Task: estimate the LDA result for Au<sub>3</sub>Sn (space group Fm-3m, cubic).
Answer: DOS within ~0.2 eV of E<sub>F</sub> 0.196 states/eV per atom and average v<sub>F</sub> 11.65 10⁵ m/s